Simulation summary

We ran SCAN on MoW2C (Cmcm) (remark: doubtful: it includes the strain energy of another functional's geometry) and found that its E_f is 0.21 eV atom⁻¹.
We ran PBEsol+DMFT on MoZrTi₂O₈ (P422) (under 1.5 GPa pressure) and found that its highest long-lived on-site d-electron moment in the paramagnetic (PM) phase is 1.793 Bohr magnetons and its largest equal-time local magnetic moment of any d shell is 2.148 Bohr magnetons.